InCrCl6 (space group C2)
functional: HSE06 hybrid DFT
calculated minimum direct band gap: 4.34 eV

Y$_{2}$CS (space group R$\bar{3}$m)
functional: HSE06 hybrid DFT
calculated minimum direct band gap: 0.70 eV

Sn$_{3}$W(PO$_{4}$)$_{6}$ (space group R3)
functional: HSE06 hybrid DFT
calculated minimum direct band gap: 4.22 eV
calculated band gap in the presence of spin-orbit coupling: 4.08 eV

Mg$_{7}$Al$_{22}$O$_{40}$ (space group Cm)
functional: HSE06 hybrid DFT
calculated minimum direct band gap: 5.60 eV

alpha-BaZr(PO4)2 (space group C2/m)
functional: HSE06 hybrid DFT
calculated minimum direct band gap: 6.22 eV

K$_{2}$BaSnTe$_{4}$ (space group P2$_{1}$2$_{1}$2), ISPIN = 1
functional: HSE06 hybrid DFT
calculated minimum direct band gap: 1.72 eV
density: 4.43 g/cm^3
experimental value: K2BaSnTe4 (cubic): density 4.745 g/cm³ (single crystal, calculated from X-ray cell)

LaSb$_{3}$O$_{9}$ (space group Cmcm)
functional: HSE06 hybrid DFT
calculated minimum direct band gap: 3.59 eV

Na$_{3}$GaS$_{3}$ (space group P2$_{1}$/c)
functional: HSE06 hybrid DFT
calculated minimum direct band gap: 4.06 eV

BiWSbO6 (space group C2)
functional: HSE06 hybrid DFT
calculated minimum direct band gap: 3.61 eV
density: 7.84 g/cm^3
decomposition energy (negative if stable): 12 meV per atom

Ga$_{2}$Si$_{2}$O$_{7}$ (space group C2/c)
functional: HSE06 hybrid DFT
calculated minimum direct band gap: 5.98 eV
calculated band gap in the presence of spin-orbit coupling: 5.98 eV

BaPd$_{2}$S$_{4}$ (space group P2$_{1}$/m)
functional: r2SCAN meta-GGA
calculated minimum direct band gap: 0.70 eV

monoclinic ZnWO$_{4}$
functional: HSE06 hybrid DFT
calculated minimum direct band gap: 4.42 eV